Calculated properties

Ba2TiS4 (Pnma, #62) / hybrid DFT (HSE06) / theoretical band gap: 2.95 eV
HgZn2S3 (Fdd2, #43) / hybrid DFT (HSE06) / theoretical band gap: 2.15 eV